r2SCAN+rVV10 predicts that the etch step *AlF + *NH + HF(g) + H2O(g) → *AlF-F + *NH-H + H2O(g) (HF splitting its H-F bond over AlF and NH, with H2O as the proton's relay) on AlN(10-10) with each surface Al terminated by one F and each surface N by one H (0.93 nm² surface cell) has an equilibrium length of the product's new Al-F bond of 1.72 Å and an equilibrium length of the product's new N-H bond of 1.04 Å.